| formula | symmetry | case | method | remark | result |
|---|---|---|---|---|---|
| gaseous MoO(OSi(OSiH3)3)Br2F | - | - | ωB97X-D3(BJ) | - | permanent electric dipole moment (μ) 2.55 D |
| alpha-Al2O3 | - | O-site C complexed with O-site C, charge -1, spin 1/2, about C1 symmetry, nucleus: Al with 3 O at 1.79 to 1.84 Å and 2 C at 1.93 to 1.95 Å, 1.95 Å from the atom with the most spin | HSE06 | the isotropic part lacks core polarization | smallest-magnitude principal value of the ²⁷Al hyperfine tensor -13.7 MHz; intermediate-magnitude principal component of A(²⁷Al) -15.2 MHz; largest-magnitude principal component of A(²⁷Al) 31.9 MHz |
| clean (110) surface of molybdenum | - | surface Mo atom (bonded to 10 Mo, and to N of the adsorbate; 0.2 Å above the adsorbate-free surface's top heavy atom; one of 3 alike) beside intact adsorbed Ta(NtBu)(NEt2)3, θ = 0.65 nm⁻² | r2SCAN ΔSCF on r2SCAN+rVV10 geometries | its lab check passed, but had no case like this | Mo 3d5/2 BE (vs. EF, one-point calibration to experiment) 227.83 eV; XPS chemical shift of Mo 3d5/2 from the substrate component -0.06 eV; initial-state part of BE(Mo 3d5/2) − BE(substrate Mo 3d5/2) 0.06 eV; ΔBE_final(Mo 3d5/2) vs. substrate peak -0.12 eV |
| SiH2Cl2* → SiH2Cl* + Cl* step on Si-terminated TaSi2(10-12) at a N(CH3)2 precoverage of 3.9 nm⁻² | - | A = 1.53 nm² | harmonic transition-state theory on rev-vdW-DF2 | this method missed its lab check on clean surfaces' barriers; an adsorbed state may be short-lived; it may split as it lands; the layer rearranges into a higher form than its reference, and a lower one may exist; further bonds break past the saddle | log10 of the rate constant of the forward reaction in s⁻¹ at 200 °C 3.6; log10 of the rate constant of the forward reaction in s⁻¹ at 300 °C 4.9; log10 of the rate constant of the forward reaction in s⁻¹ at 400 °C 5.8 |
| product complex (PC) for the ligand exchange HfH2F2(g) + SiH4(g) → HfH3F(g) + SiH3F(g) | - | singlet spin state | PW6B95-D3(BJ)//ωB97X-D3(BJ) | not checked against measurements | enthalpy relative to the separated reactants at 298 K 75.3 kJ mol⁻¹ |
| amorphous oxide of Ga and Zn in the atomic ratio 1:1 | - | O atom (bonded to 2 Ga and 1 Zn; 2.86 Å from the defect) at interstitial H (charge -1; as H on metal; nearest metals Zn at 1.6 Å, Zn at 1.7 Å, Ga at 3.2 Å, Ga at 3.2 Å and Ga at 3.5 Å) | LAK on r2SCAN geometries | such values missed their lab check; a learned potential made the glass; usually not the lowest form at this charge; includes a lasting rearrangement of the glass | ¹⁷O C_Q 5.34 MHz |
| the gas-phase silylation MoO2I2 + SiH2Cl2 → MoO2(SiHCl2)I + HI | - | - | ωB97X-D3(BJ) | a species has a lower, rearranged form | molar reaction entropy ΔrS at T = 298 K and p = 1 bar -8.8 J/(mol K); ZPE contribution to the enthalpy of reaction -8.7 kJ mol⁻¹ |
| regular Si-O bond in the interfacial region of orthorhombic Hf0.5Zr0.5O2(100) on amorphous SiO2 | - | 0.6 Å into the amorphous SiO2 from interface 1, total charge 0, reaction: among the atoms of Si-O + NH3, a step that breaks Hf-O, Hf-O and N-H and forms Hf-O and O-H | HISS + transition-state theory with a kT/h prefactor | one path at one site in one model; a more direct path may be much lower; not checked against measurements | log10 of the zero-point-energy-corrected forward reaction frequency in Hz (s⁻¹) at 125 °C -21.3; log10 of the zero-point-energy-corrected forward reaction frequency in Hz (s⁻¹) at 400 °C -7.1; zero-point-corrected log10 of the reverse reaction rate in s⁻¹ at 125 °C 9.9; zero-point-corrected log10 of the reverse reaction rate in s⁻¹ at 400 °C 11.3 |
| the reaction Mo((CH3)3CN)2(N(CH3)2)2(g) + 2 SiH3CH3(g) → MoSi2(s) + 2 CH3C(CH2)CH3(g) + 2/3 CH2CCH2(g) + 2 CH3NCH2(g) + 20/3 H2(g) + N2(g) | - | - | r2SCAN+rVV10//rev-vdW-DF2 | this method missed its lab check, putting depositions too far uphill | ΔEel for the reaction 5.48 eV; ΔG at 200 °C with each gas at 1 bar -1.58 eV; ΔG at 300 °C with each gas at 1 bar -2.80 eV; ΔG at 400 °C with each gas at 1 bar -4.03 eV |
| Co(tmeda)Cl2* + B* → Co(tmeda)Cl* + BCl* on the Co(0001) surface | - | tmeda: tetramethylethylenediamine | harmonic transition-state theory on optB88-vdW//rev-vdW-DF2 | the same calculation in rev-vdW-DF2 missed its lab check on barriers; a pose with a barely broken bond is lower; the path may not begin at the reactant's pose; only an estimate, as no saddle converged; further bonds break past the saddle | lg(k_rev/s⁻¹) at 300 °C, site-normalised, unit coverages 1.3 |
| AlN | - | N-site S complexed with Al-site Ge, charge -1, spin 1/2, about Cs symmetry, nucleus: S with 3 Al at 2.18 to 2.20 Å and 1 Ge at 2.52 Å, part of the defect, 2.52 Å from the atom with the most spin | HSE06 | the isotropic part lacks core polarization | ³³S Fermi contact hyperfine coupling 88.8 MHz; uniaxial hyperfine constant (A∥ − a)/2 of sulfur-33 5.76 MHz |
| gas-phase dissociative electron attachment e⁻ + ScH(iPr)2 → Sc(iPr)2⁻ (rearranged) + H | - | - | B2GP-PLYP-D3(BJ)//ωB97X-D3(BJ) | not checked against measurements | 0 K thermochemical threshold energy 2.48 eV |
| reaction Al(CH3)2Cl* → Al(CH3)Cl* + CH3* on Al/Sc-terminated Al3Sc(111) precovered with 2.5 Me-amd per nm² | - | 2.03 nm² cell, Me-amd: N,N'-dimethylacetamidinate | rev-vdW-DF2 | the layer rearranges into a higher form than its reference, and a lower one may exist | Al-C separation at the saddle point for the dissociating bond 2.57 Å; transition-state imaginary-mode wavenumber with immobile slab atoms, sign dropped 144 cm^-1; net Bader charge on the adsorbate in the activated complex -1.20 e; change in forward activation energy on including zero-point energy -0.01 eV |
| hydroxylated m-HfO2(001) at a bridging OH coverage of 7.6 nm⁻² | - | surface Hf atom (bonded to 6 O, and to Br of the adsorbate; 1.1 Å below the adsorbate-free surface's top heavy atom) beside reacted HBr (split into Br (on Hf) and H (on O)), θ = 0.95 nm⁻² | PBEsol ΔSCF on r2SCAN+rVV10 geometries | its lab check passed, but had no case like this; its calibration, in a metal, may not carry over; other products may be lower; less sure for a transition metal in a compound | Hf 4f7/2 binding energy (referenced to the vacuum level of the adsorbate-free surface, calibrated to one measured line) 21.31 eV |
| otherwise clean GaP(001)-2×4 with mixed dimers | - | reaction AsH3(g) + Cl* → AsH2* + HCl(g) (exchange with a surface group; the molecule's H atom bonds to the surface group's Cl atom, and the rest of the molecule stays on the surface) at a surface Ga atom, a neighbouring P bears H, 2.36 nm² cell | r2SCAN+rVV10 | - | difference in surface-normal dipole per cell, reacted surface without any gaseous product minus the step's starting surface (positive towards the vacuum) 0.25 e Å |
| adsorbed manganese cluster of 3 atoms on single-layer MoTe2 | - | most stable flat-lying geometry | r2SCAN+rVV10 | its magnetic state differs between methods | shortest Mn-Mn bond length in the cluster 2.81 Å; distance to the nearest surface Te atom 2.80 Å; qB(cluster) 0.95 e; μ_spin(cluster), Hirshfeld 14.1 Bohr magnetons; cluster–support adhesion energy, E_adh (gas-phase cluster fixed in the adsorbed geometry as reference, positive for binding) 2.29 eV |
| β-Si3N4 (0001) facet functionalized with NH2 at 6.0/nm² and NH at 6.0/nm² | - | N atom (in a molecule with no bond to the surface; bonded to 2 C and Si; accepting an H bond from N; one of 2 alike) of intact adsorbed SiH2(NEt2)2, θ = 0.67 nm⁻² | HSE06 ΔSCF on r2SCAN+rVV10 geometries | not checked against measurements | N 1s core-level BE shift referenced to N bonded to 2 C and Si in the isolated BDEAS precursor -0.83 eV |
| inverse spinel Zn2SnO4 | #91 | Zn-site Mo, Wyckoff 4a site, 6-fold coordinated by O, mean neighbour distance 2.13 Å | r2SCAN | - | nearest-neighbour Mo–O distance, charge state +4 1.81 Å; distance of the Mo atom from the lattice site, charge +4 0.12 Å; nearest-neighbour Mo–O distance, charge state +3 1.93 Å; distance of the Mo atom from the lattice site, charge +3 0.02 Å; nearest-neighbour Mo–O distance, charge state +2 2.01 Å; distance of the Mo atom from the lattice site, charge +2 0.04 Å |
| aqueous cleavage of the Si-Si bond of Si(OH)F-Si on an edge of a ten-atom silicon cage capped with H, as on a (100) face (a cluster model of silicon), by F⁻ with NH4⁺ | - | extra explicit H2O: 3, etchant: 1 mol/L, preassociated, mechanism: associative | ωB97M-V/C-PCM//B3LYP-D4 | this method missed its lab check | Gibbs energy of activation at 25 °C taken as the largest increase from the reactants or any preceding minimum 25.9 kJ mol⁻¹; log10(k_Eyring/s⁻¹) per bond at 25 °C with 1 mol/L pre-associated etchant 8.3 |
| GaN | - | Ga-site Zn complexed with Ga-site Li, lowest-energy structure taken separately for each charge | DD-r2SCAN | the pair may not be bound; not checked against measurements | relaxation volume in charge state -3 with the Fermi level at the valence band maximum 4.9 Å3; relaxation volume of the defect with charge -3, electron chemical potential at the CBM -13.2 Å3; rate of change of the formation energy with equibiaxial tensile strain in (001), charge -3, Fermi level at the top of the valence band -30 meV/%; strain derivative of the defect formation energy for uniaxial stress along [100] (tensile strain positive), charge state -3, EF at the VBM, minimum over defect orientations -11 meV/%; strain coefficient of the formation energy (tension positive) for uniaxial loading along [100] with free lateral relaxation, most positive over orientations, charge -3, Fermi level at EV -8 meV/% |
| (-111) surface of β-ZrF4 | - | ligand transfer F* + Ga(CH3)3 → CH3* + GaF(CH3)2, which hands CH3 to a top Zr atom (originally bonded to 6 F), cell area 1.80 nm² | transition-state theory on rev-vdW-DF2//r2SCAN+rVV10 | r2SCAN+rVV10 missed its lab check on barriers; a higher saddle may lie on the way; a lower path may exist; the products lie above the transition state | log10(rate/s⁻¹) per free site, from the gas at 1 Torr and 150 °C -2.5; log10(rate/s⁻¹) per free site, from the gas at 1 Torr and 250 °C -2.2; log10(rate/s⁻¹) per free site, from the gas at 1 Torr and 350 °C -2.0; log10 k_ads→TS (s⁻¹) at 150 °C, adsorbed state as reactant 4.6; log10 k_ads→TS (s⁻¹) at 250 °C, adsorbed state as reactant 5.8; log10 k_ads→TS (s⁻¹) at 350 °C, adsorbed state as reactant 6.6 |
| C-type Y2O3 | - | Y-site Zr complexed with Y-site Al, lowest-energy structure taken separately for each charge | r2SCAN | not checked against measurements | lowest principal elastic dipole moment at charge +1 and EF = Ev (positive sign: defect expands the lattice) -24.0 eV; middle of the three eigenvalues of the elastic dipole P, charge state q = +1, Fermi level pinned at the VBM, P > 0 for expansion -11.7 eV; most positive principal value of the elastic dipole tensor for charge state +1, Fermi level pinned at the VBM (positive for an expansive defect) -7.9 eV |
| interstitially incorporated C close to where the Al2O3 film meets the 4H-SiC(0001) substrate | - | 0.7 Å into the amorphous Al2O3 from interface 1, the Si face, (0001), of 4H-SiC against Al2O3, bonded to 1 C + 3 Si at charge +2, bonded to 4 Si at charge -2 | HISS | one site in one model; a metastable level in HSE06; includes a wider rearrangement of the stack; the defect moves or rebonds away from this site; its depth differs with its charge; the same calculation in HSE06 missed its lab check | (+1/0) charge transition level above the VBM of 4H-SiC 1.34 eV |
| P-4m2 phase of GaAlAs2 in which cadmium substitutes for 12.5% of the gallium atoms (1.4×10²¹ dopants per cm³) | - | chemically ordered alloy, periodic neutral impurities, r2SCAN lattice of the undoped host, spin-orbit coupling neglected | r2SCAN | not checked against measurements | penetration of the Fermi level into the valence band 0.244 eV; Fermi level position below the conduction band minimum 1.720 eV |